{"formula": "HfO2-on-SiO2 dielectric stack on the (001) surface of silicon", "case": "mean line of the regular Si atoms inside the amorphous SiO2 on the channel's upper face in a stack", "xc": "r²SCAN ΔSCF on HSE06 geometries", "remark": "one small model of the interface; includes this model's interface dipole", "binding-energy separation between the Si 2p core level and the VBM of Si (calibrated with one measured line) [eV]": 103.11}